DFT results

Calculations on zinc blende aluminum nitride(110) surface (4.7 Å thick film) with PBE yield an ionization energy of 5.17 eV. In the lab, AlN (P63mc) shows an ionisation energy of 9.5 eV (air-exposed epitaxial film, unchanged after sputter and anneal, synchrotron ARUPS).
With PBE, we obtain for the (11-20) surface of Pb4SnSe4Te (R3m) (4.3 Å film) an ionization energy of 4.59 eV.
With LDA, we obtain for silicon(111) surface (d_slab = 15.7 Å, hydrogen termination) an ionization energy of 4.66 eV.
With LDA, we obtain for monoclinic gallium oxide(100) surface (5.9 Å thick film) an ionization energy of 7.33 eV.
With optB88-vdW, we obtain for the Nb_{Ta} defect in a sheet of tantalum iridium telluride (16.7% Nb-doped) an ionization energy of 4.57 eV.
Calculations on a free-standing 2D crystal of Bi2 S1 Te2 with PBE yield an ionization energy of 5.38 eV.
Calculations on the (0001) surface of Ba3GaN3 (P63/m) (11.4 Å film) with PBEsol yield an ionization energy of 2.88 eV.
Calculations on Al2 C1 Te1(11-20) surface (R3m) (9.1 Å thick film) with PBEsol yield an ionization energy of 4.45 eV.